Simulation summary

We ran PBEsol on SrSbAs (space group Cmcm, #63) and found that its ρ_calc is 5.643 g/cm^3, its mean nearest-neighbour (NN) spacing is 2.940 Å, its lattice constant a is 4.342 Å, its cell length b is 18.01 Å, its unit cell dimension c is 4.280 Å and its mean Sb-site bond distance (CN = 8) is 3.258 Å.

We ran r2SCAN on YInO2S (space group P4mm, #99) and found that its ρ_calc is 5.007 g/cm^3, its mean nearest-neighbour (NN) spacing is 2.225 Å, its lattice constant a is 3.875 Å, its unit cell dimension c is 5.913 Å and its mean In-site bond distance (CN = 4) is 2.147 Å.

We ran r2SCAN on CrFe5Ir2N2 (space group I4/mmm) (remark: doubtful: two programs disagree under PBEsol) and found that its ρ_calc is 10.87 g/cm^3.

We ran r2SCAN on Pb3SiGe4 (space group Amm2, #38) and found that its ρ_calc is 6.731 g/cm^3, its mean nearest-neighbour (NN) spacing is 2.578 Å, its lattice constant a is 4.323 Å, its cell length b is 8.605 Å, its unit cell dimension c is 12.47 Å and its mean Pb-site bond distance (CN = 4) is 2.761 Å.

When HfTi2O6 (space group C2, #5) is calculated with r2SCAN, the ρ_calc is 5.408 g/cm^3, the mean nearest-neighbour (NN) spacing is 1.931 Å, the lattice constant a is 5.867 Å, the cell length b is 8.486 Å, the unit cell dimension c is 5.306 Å and the interaxial angle β in the conventional cell is 120.6 deg.

When Hg3GeSe4 (space group C2, #5) is calculated with rVV10, the ρ_calc is 7.180 g/cm^3, the mean nearest-neighbour (NN) spacing is 2.604 Å, the lattice constant a is 11.25 Å, the cell length b is 6.557 Å, the unit cell dimension c is 7.557 Å and the interaxial angle β in the conventional cell is 124.8 deg.

We ran r2SCAN on HfZrIr2As2 (space group P-4m2, #115) and found that its ρ_calc is 11.70 g/cm^3, its mean nearest-neighbour (NN) spacing is 2.644 Å, its Zr–neighbour distance averaged over the 4 closest atoms is 2.652 Å and its Hf–neighbour distance averaged over the 4 closest atoms is 2.639 Å.

When Zr4V4SnGe3 (space group I4mm) is calculated with PBEsol, the ρ_calc is 7.326 g/cm^3, the mean nearest-neighbour (NN) spacing is 2.642 Å, the lattice constant a is 5.276 Å, the unit cell dimension c is 14.74 Å, the Sn–neighbour distance averaged over the 9 closest atoms is 2.757 Å and the Ge–neighbour distance averaged over the 9 closest atoms is 2.696 Å.

We ran HSE06 on Ca6SnS8 (space group Fm-3m, #225) and found that its ρ_calc is 2.803 g/cm^3, its mean nearest-neighbour (NN) spacing is 2.720 Å, its lattice constant a is 11.34 Å and its mean Sn-site bond distance (CN = 6) is 2.588 Å.

We ran PBEsol on VSb4 (space group C2/c) and found that its ρ_calc is 6.940 g/cm^3, its mean nearest-neighbour (NN) spacing is 2.630 Å, its lattice constant a is 6.328 Å, its cell length b is 12.81 Å, its unit cell dimension c is 6.738 Å and its interaxial angle β in the conventional cell is 109.5 deg.

When Ge4As7N (space group R3) is calculated with r2SCAN, the ρ_calc is 5.934 g/cm^3, the mean nearest-neighbour (NN) spacing is 2.264 Å, the lattice constant a is 8.623 Å, the unit cell dimension c is 10.81 Å and the mean first-shell distance at the Ge site is 2.442 Å.

When Sr2GaBiO6 (space group C2/m, #12) is calculated with r2SCAN, the ρ_calc is 7.009 g/cm^3, the mean nearest-neighbour (NN) spacing is 2.102 Å, the lattice constant a is 9.827 Å, the cell length b is 5.675 Å, the unit cell dimension c is 5.742 Å and the interaxial angle β in the conventional cell is 125.5 deg.

We ran r2SCAN on zinc blende MgSe ((110) biaxial strain, ε = -1.5%) and found that its ρ_calc is 3.329 g/cm^3, its mean nearest-neighbour (NN) spacing is 2.553 Å, its smallest first-neighbour distance of selenium is 2.553 Å, its longest Se bond length in the first coordination shell is 2.564 Å and its out-of-plane strain normal to (110) is 1.397 %. Experimentally, unstrained MgSe (phase not stated) has a density of 4.21 g/cm³.

We ran HSE06 on CaY2F8 (space group C2/m, #12) and found that its ρ_calc is 3.527 g/cm^3, its mean nearest-neighbour (NN) spacing is 2.187 Å, its lattice constant a is 9.409 Å, its cell length b is 6.976 Å, its unit cell dimension c is 5.484 Å and its interaxial angle β in the conventional cell is 104.7 deg.

We ran PBEsol on Ag2CuBiO4 (space group P1, #1) and found that its ρ_calc is 7.853 g/cm^3, its mean nearest-neighbour (NN) spacing is 2.025 Å, its lattice constant a is 4.314 Å, its cell length b is 5.585 Å, its unit cell dimension c is 5.922 Å and its mean Bi-site bond distance (CN = 4) is 2.147 Å.

When ScGeSb (space group P4/nmm) is calculated with r2SCAN, the ρ_calc is 6.179 g/cm^3, the mean nearest-neighbour (NN) spacing is 2.865 Å, the lattice constant a is 3.800 Å, the unit cell dimension c is 8.910 Å and the mean Sc-site bond distance (CN = 9) is 2.978 Å.

We ran PBEsol on MgZrF6 (space group R-3, #148) and found that its ρ_calc is 2.992 g/cm^3, its mean nearest-neighbour (NN) spacing is 1.990 Å, its lattice constant a is 5.648 Å, its unit cell dimension c is 13.84 Å and its mean Zr-site bond distance (CN = 6) is 2.007 Å.

When MgCd3Hg2Se6 (space group P3m1, #156) is calculated with HSE06, the ρ_calc is 5.954 g/cm^3, the mean nearest-neighbour (NN) spacing is 2.643 Å, the lattice constant a is 4.337 Å, the unit cell dimension c is 21.17 Å and the mean Se-site bond distance (CN = 4) is 2.653 Å.

When Pr2Ag2ZnHgGa4 (space group C222, #21) is calculated with PBEsol, the ρ_calc is 8.720 g/cm^3, the mean nearest-neighbour (NN) spacing is 2.653 Å, the lattice constant a is 6.118 Å, the cell length b is 10.68 Å, the unit cell dimension c is 6.080 Å and the mean Pr-site bond distance (CN = 16) is 3.356 Å.

When KHCl2 (space group R-3m) is calculated with r2SCAN, the ρ_calc is 1.499 g/cm^3, the mean nearest-neighbour (NN) spacing is 1.954 Å, the lattice constant a is 4.871 Å, the unit cell dimension c is 17.95 Å and the mean K-site bond distance (CN = 6) is 3.159 Å.

We ran PBEsol on Li2BaCaBi2 (space group P-3m1) and found that its ρ_calc is 5.944 g/cm^3, its mean nearest-neighbour (NN) spacing is 3.035 Å, its lattice constant a is 4.891 Å, its unit cell dimension c is 8.215 Å and its mean Bi-site bond distance (CN = 3) is 2.862 Å.

We ran r2SCAN on YLuBiO2 (space group I4mm) and found that its ρ_calc is 8.560 g/cm^3, its mean nearest-neighbour (NN) spacing is 2.456 Å, its lattice constant a is 3.829 Å, its unit cell dimension c is 13.36 Å and its mean Bi-site bond distance (CN = 22) is 3.780 Å.

When γ′-Ni3Al (space group Pm-3m) (+0.8% biaxial strain in the (001) plane) is calculated with r2SCAN, the ρ_calc is 7.644 g/cm^3, the mean nearest-neighbour (NN) spacing is 2.491 Å, the smallest first-neighbour distance of nickel is 2.491 Å, the longest Ni bond length in the first coordination shell is 2.513 Å and the out-of-plane strain normal to (001) is -0.977 %. Experiment gives unstrained Ni3Al (Pm-3m) a density of 7.3 g/cm³.

We ran r2SCAN on Ag3InSb2 (space group I4/mmm, #139) and found that its ρ_calc is 7.891 g/cm^3, its mean nearest-neighbour (NN) spacing is 2.803 Å, its lattice constant a is 3.966 Å, its unit cell dimension c is 18.24 Å and its mean Ag-site bond distance (CN = 6) is 2.918 Å.